DFT results

formula	space group	system	method	H–W bond length at the defect [Å]
monoclinic hafnium oxide	P21/c	W–H complex (W_Hf–H_i), q = 0, point group C1	PBEsol at r2SCAN's lattice	1.672